Computed values

We ran PBEsol + transition-state theory with r²SCAN vibrations on ZrSi2 (Cmcm, no. 63) (0.2 at.% excess Zr) (remark: the same calculation in r2SCAN missed its lab check on diffusion in compounds; a lower path may exist) and found that its activation energy for net-transport (non-tracer) diffusion of Zr along the c axis at 300 °C is 2.04 eV, its log10 of the mass-transport (non-tracer) diffusion coefficient of Zr along the c axis in cm²/s at 100 °C is -32.0, its log10 of the mass-transport (non-tracer) diffusion coefficient of Zr along the c axis in cm²/s at 300 °C is -22.3 and its log10 of the mass-transport (non-tracer) diffusion coefficient of Zr along the c axis in cm²/s at 400 °C is -19.6.